clean Si(001)-2x1 with its in-plane lattice constant changed by −3.0%, reaction Al (adatom) + Si (top layer) → Al (top layer) + Si (adatom) (incorporation of an adatom), 2.22 nm² supercell
functional: r2SCAN+rVV10
mean length of the Al atom's bonds to the host (in the top layer): 2.39 Å